Relaxed structures from a DFT study of Y on Al's site near the interface of amorphous Al2O3 on amorphous InGaZnO4

They can include metastable forms and reference structures, such as a clean host or a free molecule. Learned potentials proposed many of the starting structures, and made any amorphous part.

A periodic cell (Al51Ga20In20O158YZn20), relaxed in r2SCAN:
270
Lattice="11 0 0 0 11 0 0 0 25.6374" pbc="T T T"
Ga 8.214 3.904 0.172
O 0.365 10.01 0.215
O 7.904 10.171 0.211
In 2.644 4.034 0.396
Y 5.788 9.818 0.456
O 5.535 7.585 0.571
Zn 3.392 0.722 0.66
Zn 8.266 0.927 0.981
O 6.178 3.235 1.037
Ga 5.811 5.761 0.957
In 9.483 9.164 1.001
O 9.062 5.28 1.183
In 10.976 6.206 1.185
In 3.476 7.471 1.162
O 1.385 7.832 1.194
O 3.983 5.401 1.33
O 9.016 2.643 1.484
Zn 10.959 3.039 1.47
O 0.366 1.097 1.648
O 3.003 2.35 1.622
O 3.464 9.901 1.553
Zn 1.552 9.777 1.796
O 0.891 4.537 2.207
Ga 5.896 2.039 2.389
O 5.83 0.161 2.495
O 9.661 7.644 2.532
O 8.919 10.716 2.566
O 6.443 5.77 2.774
Zn 8.478 5.899 2.966
Ga 10.523 0.408 3.126
O 4.295 7.787 3.136
Ga 2.894 2.118 3.421
Zn 8.888 2.94 3.453
O 0.495 9.807 3.478
In 4.273 9.942 3.6
O 7.239 2.057 3.684
O 4.694 2.696 3.721
Zn 5.009 4.722 3.726
O 1.093 6.793 3.715
Ga 1.359 4.936 3.958
Ga 10.781 8.066 3.955
O 2.867 0.428 4.101
O 9.364 4.584 4.242
In 7.386 10.931 4.172
Zn 2.902 7.165 4.346
O 1.72 3.08 4.4
In 6.025 7.349 4.358
O 10.195 1.567 4.505
O 3.259 5.231 4.489
O 6.022 9.406 4.619
O 7.942 6.94 5.016
Zn 1.611 10.263 5.071
O 2.957 8.903 5.174
Ga 5.731 2.492 5.401
O 6.192 4.293 5.374
O 8.796 10.113 5.509
Zn 0.143 3.03 5.659
O 10.67 8.178 5.76
O 6.639 1.003 5.928
O 0.881 4.97 5.875
In 8.264 5.018 5.936
O 5.021 6.845 6.159
In 2.83 4.072 6.308
In 9.784 0.615 6.498
O 4.164 2.355 6.502
In 8.682 8.28 6.608
Zn 0.287 6.577 6.723
O 0.83 10.798 6.752
O 9.722 2.689 7.033
In 3.879 8.335 6.972
Zn 2.737 0.991 7.093
O 1.503 2.58 7.167
O 4.155 10.446 7.308
Zn 5.634 5.427 7.382
O 9.404 6.322 7.376
O 1.74 7.713 7.618
In 6.348 10.869 7.635
O 7.39 4.457 7.753
O 7.033 8.852 7.808
Ga 0.807 9.323 7.898
O 3.991 4.515 7.992
O 8.423 0.449 8.134
In 8.062 2.585 8.502
Ga 4.397 2.744 8.533
O 6.054 1.904 8.639
O 10.105 9.055 8.607
In 0.233 3.074 8.785
Zn 8.518 5.534 9.003
O 3.303 1.212 9.1
O 4.178 8.361 9.068
Ga 3.865 10.266 9.214
O 5.91 6.129 9.275
O 1.948 9.796 9.345
O 10.916 1.133 9.512
O 9.416 3.835 9.635
Zn 2.242 7.611 9.59
In 6.292 8.171 9.663
O 5.676 10.425 9.815
O 1.682 3.884 10.014
In 9.329 10.939 9.986
Zn 1.612 0.545 10.105
Ga 9.979 7.899 10.119
O 8.308 7.071 10.219
O 4.516 3.429 10.372
Ga 4.692 5.289 10.356
O 0.477 6.914 10.367
Zn 6.086 1.293 10.556
O 8.039 1.522 10.571
O 3.193 6.404 10.759
Ga 2.868 2.985 11.201
O 9.75 9.371 11.28
In 1.176 5.296 11.592
O 2.163 1.369 11.712
In 9.194 2.831 11.708
O 5.878 8.48 11.931
O 3.359 9.336 11.85
O 5.433 5.92 12.028
Zn 7.532 6.259 11.965
Ga 4.207 7.503 11.972
O 5.159 1.224 12.22
O 10.98 3.596 12.258
O 8.115 4.506 12.38
Zn 4.981 10.322 12.359
O 2.816 4.217 12.543
O 10.087 1.028 12.758
Ga 0.915 1.204 13.051
Ga 9.784 8.94 13.078
O 8.286 7.75 13.193
Ga 2.272 9.086 13.344
Zn 4.313 4.915 13.441
O 0.526 8.242 13.396
O 3.263 7.304 13.514
O 0.509 5.569 13.604
Ga 5.858 2.029 13.682
O 7.712 2.139 13.731
Ga 6.662 8.411 13.746
O 5.835 3.836 14.016
Al 7.724 4.012 14.027
O 6.218 10.166 14.039
O 1.487 10.695 13.952
Al 0.062 3.929 14.057
O 0.974 2.435 14.366
Al 0.622 6.933 14.611
O 9.486 9.932 14.581
In 9.257 1.077 14.776
O 9.415 3.661 14.815
O 7.46 5.548 14.986
O 3.078 9.175 15.128
O 5.735 7.566 15.21
Al 3.619 7.456 15.341
O 5.274 1.42 15.37
O 4.109 5.656 15.39
O 10.177 7.193 15.562
Al 6.15 10.899 15.643
O 1.943 6.721 15.711
Al 1.899 10.358 15.708
Al 5.828 5.62 15.801
O 3.055 3.373 15.896
O 0.629 4.228 16.029
Al 8.617 6.456 16.024
Al 9.822 8.928 16.002
Al 1.412 2.472 16.107
Al 2.397 5.016 16.129
O 7.782 0.29 16.217
O 2.237 0.93 16.332
O 8.187 8.221 16.363
Al 4.582 2.71 16.451
O 0.427 9.576 16.458
O 10.521 1.84 16.554
Al 9.834 3.564 16.657
O 5.759 4.04 16.777
O 5.517 9.715 16.771
Al 6.498 8.178 16.91
O 8.919 5.085 17.107
O 8.078 2.732 17.305
O 6.669 6.335 17.342
O 3.956 7.613 17.318
Al 7.308 4.268 17.611
O 2.693 10.05 17.729
Al 7.862 1.068 17.806
O 2.391 5.202 17.911
Al 4.211 9.272 17.866
O 4.295 1.84 17.953
O 1.533 2.549 18.048
Al 2.602 0.979 18.153
Al 0.972 9.474 18.2
Al 2.813 6.816 18.437
O 10.321 3.548 18.522
Al 10.829 1.746 18.561
O 1.341 7.758 18.61
O 6.489 0.415 18.74
O 6.718 8.433 18.691
O 0.852 0.207 18.773
O 9.264 0.714 18.812
Al 1.199 4.181 18.826
O 10.252 9.03 18.753
Al 7.245 6.758 19.108
O 9.008 6.701 19.236
O 7.472 4.686 19.329
Al 9.426 4.918 19.437
Al 10.697 7.369 19.423
Al 5.083 1.381 19.506
O 0.211 5.56 19.599
O 4.574 9.397 19.62
Al 9.413 10.204 19.758
O 3.34 0.728 19.89
Al 6.397 9.839 19.875
O 3.661 6.613 19.994
O 2.154 3.984 20.345
O 0.436 1.974 20.377
O 5.934 2.81 20.372
O 6.161 6.415 20.478
Al 0.874 0.248 20.633
O 1.748 9.611 20.627
O 8.028 9.615 20.59
Al 6.175 4.615 20.779
Al 3.423 10.126 20.812
O 5.838 0.37 21.045
Al 3.011 5.344 21.034
O 9.507 4.671 21.194
Al 4.909 7.484 21.194
O 10.911 7.532 21.17
O 10.33 10.593 21.15
Al 1.396 2.867 21.522
Al 6.598 1.827 21.709
O 4.468 4.554 21.676
Al 0.081 5.673 21.692
O 6.008 8.924 21.656
Al 1.546 8.106 21.78
O 1.85 6.267 21.951
O 3.453 8.376 21.955
O 8.253 2.143 22.259
Al 7.786 9.087 22.328
O 1.125 0.526 22.408
O 7.064 4.67 22.378
O 3.809 10.857 22.425
O 2.819 2.445 22.541
Al 8.679 3.891 22.512
O 0.557 3.969 22.546
Al 5.519 10.426 22.697
Al 4.255 3.342 22.943
Al 10.742 10.319 22.871
O 5.098 6.765 23.019
O 5.622 2.228 23.125
O 9.393 9.155 23.087
O 7.267 10.762 23.093
Al 2.607 0.817 23.216
O 7.81 7.365 23.222
O 10.412 6.015 23.326
O 0.926 8.949 23.297
Al 6.655 6.05 23.49
Al 9.568 7.482 23.641
Al 4.089 8.086 23.645
Al 8.392 1.027 23.711
O 10.068 0.57 24.13
O 5.125 9.411 24.098
O 9.257 3.917 24.2
Al 0.048 4.335 24.193
O 4.232 3.542 24.689
O 2.813 7.928 24.795
O 2.136 0.637 24.863
O 7.571 1.99 24.97
Al 5.732 2.418 25.035
Al 1.078 8.449 25.031
O 6.806 5.218 25.098
O 0.531 2.781 25.227
O 1.143 5.288 25.257
O 10.288 7.716 25.281
Al 0.443 0.922 25.386
O 5.13 0.861 25.537

A periodic cell (Al51Ga20In20O158YZn20), relaxed in HSE06:
270
Lattice="11 0 0 0 11 0 0 0 25.6374" pbc="T T T"
Ga 8.309 3.902 0.102
O 0.377 10.036 0.24
O 7.93 10.199 0.249
In 2.675 3.998 0.376
Y 5.87 9.684 0.536
Zn 3.45 0.657 0.635
O 5.663 7.56 0.721
Zn 8.257 0.927 1.038
Ga 5.824 5.713 0.989
In 9.513 9.166 1.003
O 5.983 3.075 1.097
O 9.215 5.223 1.136
In 0.063 6.211 1.114
In 3.531 7.474 1.061
O 1.438 7.817 1.129
O 3.985 5.417 1.23
O 8.937 2.658 1.503
Zn 10.897 3.089 1.465
O 3.484 9.863 1.514
O 3.071 2.296 1.598
O 0.29 1.14 1.664
Zn 1.577 9.736 1.79
O 0.955 4.528 2.17
O 5.73 0.14 2.341
Ga 5.85 1.965 2.483
O 9.689 7.61 2.501
O 8.93 10.667 2.632
O 6.474 5.691 2.802
Zn 8.532 5.826 2.886
O 4.327 7.764 3.103
Ga 10.536 0.393 3.158
Ga 2.901 2.066 3.397
Zn 8.863 2.853 3.516
O 0.51 9.778 3.456
In 4.304 9.911 3.554
O 7.231 1.92 3.716
O 1.151 6.766 3.676
O 4.686 2.628 3.81
Zn 5.075 4.656 3.825
Ga 1.413 4.903 3.923
Ga 10.817 8.011 3.912
O 2.871 0.364 4.042
O 9.296 4.545 4.228
Zn 2.955 7.135 4.313
In 6.069 7.348 4.323
In 7.513 10.896 4.308
O 1.737 3.038 4.369
O 10.179 1.527 4.545
O 3.294 5.188 4.492
O 6.108 9.407 4.468
Zn 1.641 10.183 5.045
O 7.941 6.958 5.072
O 3.034 8.871 5.165
O 6.222 4.195 5.42
Ga 5.72 2.409 5.482
Zn 0.143 2.958 5.642
O 10.704 8.129 5.704
O 8.853 10.14 5.716
O 0.888 4.921 5.819
In 8.251 5.035 5.926
O 6.664 0.952 6.018
O 5.076 6.833 6.132
In 2.819 4.02 6.283
O 4.141 2.3 6.528
Zn 0.329 6.542 6.677
In 8.759 8.247 6.672
In 9.871 0.548 6.788
O 0.924 10.741 6.759
In 3.941 8.308 6.968
Zn 2.741 0.935 7.106
O 9.741 2.63 7.093
O 1.5 2.564 7.164
O 9.453 6.262 7.345
O 4.227 10.398 7.327
Zn 5.635 5.409 7.399
O 1.818 7.655 7.592
In 6.436 10.845 7.747
O 7.419 4.461 7.759
O 7.064 8.82 7.837
O 3.984 4.481 7.948
Ga 0.879 9.251 7.888
O 8.454 0.442 8.385
In 8.055 2.593 8.529
Ga 4.378 2.726 8.524
O 10.174 8.898 8.476
O 6.047 1.921 8.652
In 0.244 3.065 8.777
Zn 8.563 5.542 8.98
O 3.316 1.18 9.083
O 4.22 8.325 9.069
Ga 3.898 10.222 9.205
O 5.903 6.101 9.3
O 1.989 9.754 9.342
O 10.947 1.068 9.372
O 9.449 3.85 9.638
Zn 2.257 7.566 9.58
In 6.309 8.14 9.661
O 5.673 10.421 9.865
Zn 1.639 0.533 10.047
O 1.633 3.909 10.035
Ga 9.984 7.934 10.069
O 8.322 7.071 10.209
In 9.386 0.214 10.408
O 4.468 3.426 10.369
Ga 4.692 5.28 10.388
O 0.472 6.935 10.398
Zn 6.028 1.343 10.569
O 7.954 1.729 10.65
O 3.196 6.393 10.78
Ga 2.822 3.017 11.204
O 9.725 9.364 11.261
In 1.161 5.327 11.622
O 2.134 1.388 11.668
In 9.163 3.029 11.698
O 3.372 9.321 11.867
Zn 7.511 6.334 11.976
Ga 4.204 7.494 11.995
O 5.885 8.447 11.974
O 5.414 5.905 12.052
O 5.183 1.204 12.268
O 10.975 3.614 12.298
O 10.081 0.981 12.439
Zn 4.996 10.306 12.364
O 8.099 4.604 12.456
O 2.784 4.218 12.568
Ga 0.867 1.185 12.971
Ga 9.775 8.936 13.065
O 8.272 7.787 13.228
Ga 2.259 9.08 13.336
O 0.505 8.252 13.407
Zn 4.322 4.871 13.454
O 3.238 7.309 13.522
O 0.467 5.587 13.615
Ga 5.909 1.989 13.718
O 7.769 2.149 13.757
Ga 6.648 8.424 13.803
O 1.468 10.703 13.904
O 5.848 3.795 14.023
Al 0.028 3.945 14.097
Al 7.702 4.043 14.077
O 6.213 10.174 14.094
O 0.751 2.319 14.374
O 9.492 10.001 14.538
Al 0.587 6.948 14.624
In 9.27 1.115 14.816
O 9.379 3.716 14.853
O 7.42 5.567 15.034
O 3.034 9.18 15.119
O 5.705 7.576 15.246
Al 3.585 7.46 15.34
O 5.301 1.426 15.408
O 4.089 5.653 15.379
O 10.14 7.235 15.566
O 1.915 6.713 15.707
Al 1.866 10.38 15.671
Al 6.157 10.901 15.704
O 3.026 3.351 15.837
Al 5.794 5.663 15.849
O 0.627 4.211 15.963
Al 9.777 8.975 15.975
Al 1.357 2.461 16.096
Al 2.379 4.999 16.085
Al 8.588 6.483 16.05
O 7.803 0.298 16.239
O 2.197 0.938 16.318
O 8.151 8.26 16.34
Al 4.559 2.724 16.448
O 0.38 9.626 16.419
O 10.475 1.858 16.571
Al 9.78 3.571 16.689
O 5.725 4.069 16.802
O 5.494 9.712 16.812
Al 6.49 8.197 16.958
O 8.914 5.123 17.141
O 8.061 2.772 17.288
O 3.896 7.616 17.286
O 6.663 6.356 17.366
Al 7.285 4.301 17.628
O 2.657 10.07 17.704
Al 7.866 1.108 17.818
O 4.252 1.859 17.942
O 2.332 5.199 17.853
Al 4.148 9.263 17.857
O 1.505 2.561 18.033
Al 0.912 9.518 18.149
Al 2.575 0.984 18.153
Al 2.695 6.828 18.353
O 10.318 3.572 18.53
Al 10.833 1.768 18.602
O 1.271 7.818 18.562
O 6.48 0.455 18.7
O 6.73 8.435 18.732
O 10.189 9.076 18.724
O 0.847 0.213 18.785
O 9.268 0.782 18.829
Al 1.171 4.209 18.814
Al 7.215 6.74 19.151
O 7.477 4.687 19.347
O 8.973 6.738 19.28
Al 9.42 4.961 19.435
Al 10.66 7.422 19.423
Al 5.068 1.39 19.481
O 0.19 5.612 19.555
O 4.522 9.274 19.621
Al 9.407 10.269 19.765
O 3.321 0.749 19.889
O 3.535 6.646 19.895
Al 6.383 9.845 19.926
O 2.139 4.048 20.321
O 0.469 1.974 20.381
O 5.958 2.744 20.416
O 5.992 6.336 20.372
Al 0.951 0.241 20.659
Al 4.828 7.686 20.75
O 1.911 9.692 20.748
O 7.997 9.889 20.65
Al 6.132 4.577 20.807
O 5.605 0.274 20.923
Al 3.012 5.401 21.034
Al 3.62 10.256 20.954
O 10.409 10.539 21.113
O 9.515 4.721 21.187
O 10.949 7.589 21.15
Al 1.389 2.935 21.491
O 6.106 8.718 21.469
Al 6.607 1.58 21.671
O 4.439 4.532 21.656
Al 0.087 5.748 21.703
Al 1.601 8.168 21.781
O 3.572 8.348 21.945
O 1.86 6.324 21.954
O 8.227 2.169 22.211
O 7.031 4.684 22.399
Al 7.601 9.167 22.351
O 1.029 0.572 22.46
O 2.771 2.47 22.526
Al 8.643 3.913 22.452
O 0.572 4.039 22.516
O 3.762 10.91 22.663
Al 4.262 3.291 22.891
Al 10.674 10.327 22.859
O 7.137 10.988 23.033
O 5.545 2.035 23.061
O 9.261 9.222 23.07
Al 2.477 0.892 23.269
O 10.405 6.076 23.33
O 7.778 7.357 23.335
O 0.864 8.967 23.286
Al 5.335 0.021 23.492
O 5.042 6.565 23.502
Al 6.652 6.021 23.597
Al 9.529 7.542 23.636
Al 4.235 8.076 23.599
Al 8.39 1.143 23.702
O 9.28 3.903 24.118
O 5.341 9.357 24.107
O 10.014 0.587 24.162
Al 0.056 4.365 24.157
O 4.25 3.451 24.645
O 2.893 8.126 24.756
O 2.098 0.725 24.928
O 7.535 2.074 24.965
Al 1.116 8.506 24.999
Al 5.714 2.421 25.081
O 5.125 0.711 25.193
O 0.467 2.808 25.23
O 6.872 5.101 25.202
O 1.205 5.266 25.21
O 10.302 7.766 25.267
Al 0.396 0.954 25.42

A periodic cell (Al51Ga20In20O158YZn20, charge -1, net moment 1 μB), relaxed in HSE06:
270
Lattice="11 0 0 0 11 0 0 0 25.6374" pbc="T T T"
Ga 8.319 3.94 0.105
O 0.381 10.041 0.22
O 7.902 10.213 0.208
In 2.654 3.995 0.361
Y 5.855 9.68 0.542
Zn 3.444 0.671 0.643
O 5.652 7.553 0.709
Zn 8.24 0.952 1.02
Ga 5.814 5.702 0.98
In 9.495 9.185 0.968
O 5.963 3.083 1.082
In 0.044 6.228 1.143
In 3.517 7.461 1.052
O 1.432 7.825 1.119
O 9.179 5.274 1.152
O 3.973 5.409 1.197
O 8.966 2.686 1.456
Zn 10.919 3.09 1.457
O 3.481 9.878 1.502
O 0.305 1.146 1.644
O 3.063 2.308 1.601
Zn 1.57 9.736 1.787
O 0.957 4.536 2.163
O 5.742 0.135 2.368
Ga 5.832 1.98 2.473
O 9.67 7.649 2.489
O 8.931 10.687 2.554
O 6.443 5.674 2.787
Zn 8.51 5.879 2.927
Ga 10.526 0.393 3.123
O 4.267 7.755 3.082
Ga 2.87 2.082 3.403
Zn 8.865 2.899 3.471
O 0.5 9.791 3.452
O 7.271 1.924 3.619
In 4.255 9.902 3.557
O 1.095 6.775 3.658
O 4.666 2.628 3.805
Zn 5.048 4.653 3.822
Ga 1.39 4.916 3.927
Ga 10.78 8.044 3.917
O 2.839 0.374 4.028
O 9.324 4.557 4.229
In 7.416 10.883 4.179
Zn 2.898 7.142 4.303
In 6.007 7.315 4.313
O 1.708 3.058 4.377
O 10.19 1.546 4.502
O 3.272 5.202 4.492
O 6.05 9.368 4.455
O 7.913 6.915 4.999
Zn 1.615 10.216 5.067
O 2.983 8.874 5.156
O 6.21 4.189 5.402
Ga 5.65 2.429 5.499
O 8.792 10.109 5.538
Zn 0.124 3.043 5.658
O 10.653 8.158 5.714
O 0.888 4.977 5.832
O 6.563 0.925 5.903
In 8.247 5.01 5.929
O 5.043 6.845 6.146
In 2.801 4.071 6.326
In 9.795 0.607 6.509
O 4.1 2.332 6.556
In 8.666 8.251 6.572
Zn 0.287 6.581 6.705
O 0.852 10.785 6.758
O 9.705 2.676 7.034
In 3.877 8.318 6.967
Zn 2.679 0.982 7.142
O 1.468 2.609 7.182
O 4.16 10.422 7.311
Zn 5.63 5.445 7.422
O 9.406 6.322 7.351
O 1.736 7.719 7.623
In 6.356 10.854 7.657
O 7.396 4.476 7.759
O 7.052 8.846 7.812
Ga 0.822 9.331 7.935
O 3.988 4.505 7.979
O 8.415 0.468 8.135
In 8.057 2.596 8.506
O 6.051 1.916 8.647
Ga 4.382 2.743 8.561
O 10.128 9.07 8.649
In 0.216 3.061 8.809
Zn 8.553 5.539 8.991
O 3.295 1.205 9.11
O 4.189 8.35 9.058
Ga 3.874 10.251 9.2
O 5.904 6.13 9.313
O 1.97 9.794 9.371
O 10.925 1.128 9.549
O 9.409 3.823 9.644
Zn 2.248 7.598 9.596
In 6.296 8.167 9.655
O 5.671 10.416 9.816
O 1.648 3.894 10.04
In 9.329 10.927 9.968
Zn 1.624 0.54 10.139
Ga 9.984 7.911 10.15
O 8.325 7.059 10.235
O 4.485 3.443 10.386
Ga 4.695 5.297 10.4
O 0.481 6.923 10.408
Zn 6.113 1.266 10.566
O 8.062 1.515 10.589
O 3.209 6.421 10.783
Ga 2.839 3.011 11.216
O 9.743 9.38 11.31
In 1.157 5.305 11.616
O 2.156 1.394 11.739
In 9.191 2.833 11.728
O 3.357 9.337 11.896
Zn 7.544 6.25 11.974
Ga 4.207 7.513 11.999
O 5.871 8.48 11.972
O 5.434 5.922 12.061
O 5.207 1.213 12.25
O 10.953 3.629 12.281
O 8.101 4.489 12.412
Zn 4.98 10.32 12.401
O 2.808 4.245 12.55
O 10.097 1.066 12.822
Ga 0.925 1.217 13.087
Ga 9.77 8.931 13.099
O 8.276 7.744 13.222
O 0.518 8.252 13.436
Ga 2.265 9.082 13.373
Zn 4.322 4.906 13.455
O 3.263 7.308 13.539
O 0.513 5.58 13.633
Ga 5.876 2.018 13.719
O 7.721 2.142 13.789
Ga 6.656 8.407 13.776
O 1.499 10.704 13.972
O 5.835 3.824 14.052
Al 0.056 3.942 14.077
Al 7.727 4.007 14.062
O 6.216 10.155 14.094
O 0.998 2.469 14.376
Al 0.614 6.94 14.641
O 9.467 9.927 14.595
In 9.261 1.071 14.804
O 9.419 3.696 14.842
O 7.46 5.533 15.033
O 3.072 9.174 15.146
O 5.737 7.556 15.243
O 5.285 1.414 15.406
O 4.106 5.652 15.401
Al 3.618 7.454 15.353
O 10.171 7.199 15.594
O 1.941 6.722 15.732
Al 1.907 10.369 15.722
Al 6.161 10.894 15.691
Al 5.822 5.617 15.827
O 3.06 3.371 15.908
O 0.631 4.233 16.044
Al 9.806 8.933 16.017
Al 1.406 2.481 16.122
Al 2.395 5.009 16.116
Al 8.612 6.457 16.058
O 7.799 0.292 16.24
O 2.229 0.941 16.347
O 8.181 8.218 16.384
O 0.412 9.602 16.442
Al 4.582 2.712 16.469
O 10.525 1.851 16.551
Al 9.834 3.568 16.673
O 5.756 4.041 16.81
O 5.517 9.702 16.811
Al 6.502 8.171 16.947
O 8.939 5.103 17.157
O 8.094 2.754 17.292
O 3.926 7.612 17.303
O 6.674 6.327 17.363
Al 7.315 4.279 17.626
O 2.679 10.06 17.715
Al 7.88 1.095 17.814
O 2.36 5.206 17.884
Al 4.178 9.26 17.86
O 4.28 1.842 17.963
O 1.531 2.555 18.061
Al 2.597 0.982 18.172
Al 0.934 9.508 18.168
Al 2.72 6.834 18.365
O 10.335 3.555 18.54
Al 10.852 1.759 18.592
O 1.289 7.811 18.585
O 6.502 0.439 18.712
O 6.727 8.416 18.73
O 10.2 9.063 18.722
O 0.864 0.205 18.793
O 9.288 0.765 18.817
Al 1.179 4.209 18.809
Al 7.22 6.722 19.14
O 7.488 4.668 19.347
O 8.977 6.727 19.283
Al 9.427 4.946 19.425
Al 10.665 7.41 19.422
Al 5.088 1.373 19.495
O 0.193 5.607 19.556
O 4.534 9.271 19.627
Al 9.418 10.259 19.761
O 3.333 0.74 19.905
O 3.555 6.646 19.909
Al 6.394 9.832 19.923
O 2.139 4.049 20.325
O 0.472 1.963 20.389
O 5.975 2.73 20.425
O 6.008 6.324 20.373
O 8.01 9.872 20.646
Al 0.958 0.236 20.663
O 1.912 9.684 20.743
Al 6.147 4.565 20.801
Al 4.846 7.675 20.76
O 5.62 0.262 20.93
Al 3.021 5.396 21.034
Al 3.626 10.238 20.961
O 10.95 7.584 21.149
O 10.415 10.531 21.112
O 9.523 4.707 21.182
Al 1.39 2.935 21.488
O 6.117 8.711 21.471
O 4.448 4.52 21.647
Al 6.622 1.565 21.679
Al 0.092 5.742 21.691
Al 1.602 8.163 21.777
O 1.866 6.324 21.949
O 3.579 8.359 21.941
O 8.238 2.164 22.219
Al 7.609 9.162 22.349
O 7.041 4.678 22.396
O 1.037 0.557 22.464
O 2.774 2.462 22.512
Al 8.653 3.908 22.453
O 0.581 4.042 22.518
O 3.769 10.906 22.665
Al 4.265 3.28 22.88
Al 10.68 10.325 22.859
O 7.141 10.988 23.025
O 5.548 2.028 23.059
O 9.264 9.226 23.072
Al 2.485 0.889 23.265
O 10.407 6.075 23.317
O 7.786 7.356 23.323
O 0.864 8.958 23.279
Al 5.34 0.02 23.497
O 5.048 6.573 23.459
Al 6.656 6.021 23.582
Al 9.537 7.543 23.627
Al 4.238 8.08 23.595
Al 8.391 1.137 23.711
O 9.288 3.912 24.121
O 5.344 9.357 24.107
O 10.021 0.594 24.158
Al 0.061 4.385 24.155
O 4.241 3.447 24.63
O 2.893 8.121 24.745
O 2.108 0.73 24.922
O 7.529 2.075 24.958
Al 1.114 8.502 24.995
Al 5.711 2.423 25.072
O 5.123 0.712 25.196
O 0.5 2.821 25.217
O 6.864 5.103 25.184
O 1.188 5.292 25.217
O 10.3 7.77 25.255
Al 0.407 0.959 25.411
